1. tetragonal Ta8BC3 (space group P422): TPSS theoretical band gap 0.00 eV
2. orthorhombic Ga2Al2PN3(110) slab (space group Fmm2), 11.9 Å film: HSE06@PBE theoretical band gap 1.72 eV
3. monoclinic TaWS4 (space group Cm), nanosheet, 2 layers: optB86b-vdW theoretical band gap 0.00 eV
4. rhombohedral CdHfCl6 (space group R-3m): HSE06@PBE theoretical band gap 5.42 eV